| Compound | Case | Method | Remark | Result |
|---|---|---|---|---|
| a bilayer of GaSe-type Ga2SSe (S-Ga-Ga-Se from the bottom) on H-MoTe2 in AbA CaaC stacking | sites lettered from the bottom, anions in capitals, strained to a common lattice | HSE06 on r²SCAN+rVV10 geometries | not checked against measurements | valence band maximum relative to the vacuum above (at K) -5.017 eV; share of the valence band maximum on layer 1 from the bottom 100 %; share of the valence band maximum on layer 2 from the bottom 0.00 %; conduction band minimum relative to the vacuum above (at K) -3.683 eV; share of the conduction band minimum on layer 1 from the bottom 100 %; share of the conduction band minimum on layer 2 from the bottom 0.00 % |
| vertical heterostructure of one HfSe2 monolayer on one polar α-In2Se3-type Al2Se3 monolayer | 1×1/1×1 stack, matching strain applied to the polar layer, its 6-fold side facing HfSe2 and its polarization P pointing away | rev-vdW-DF2 with spin-orbit coupling | not checked against measurements | valence band maximum relative to the vacuum above (at Γ) -5.491 eV; share of the valence band maximum on layer 1 from the bottom 0.00 %; share of the valence band maximum on layer 2 from the bottom 100 %; conduction band minimum relative to the vacuum above (at M) -5.212 eV; share of the conduction band minimum on layer 1 from the bottom 7 %; share of the conduction band minimum on layer 2 from the bottom 93 % |
| bilayer of GaSe-type GaInSe2 (Se-Ga-In-Se from the bottom) on SnSe2 in AbC AbbA stacking | sites labeled bottom to top, uppercase for anions and lowercase for cations, strained to the same lattice parameter | LDA | not checked against measurements | valence band maximum relative to the vacuum above -6.020 eV; conduction band minimum relative to the vacuum above -5.588 eV |
| monolayer CdCl2 on monolayer SnSe2 (parallel, AbC BcA stacking) | sites labeled bottom to top, uppercase for anions and lowercase for cations, strained to the same lattice parameter | rev-vdW-DF2 with spin-orbit coupling | not checked against measurements | valence band maximum relative to the vacuum above (at Γ) -6.035 eV; share of the valence band maximum on layer 1 from the bottom 100 %; share of the valence band maximum on layer 2 from the bottom 0.00 %; conduction band minimum relative to the vacuum above (at M) -5.407 eV; share of the conduction band minimum on layer 1 from the bottom 99 %; share of the conduction band minimum on layer 2 from the bottom 1 % |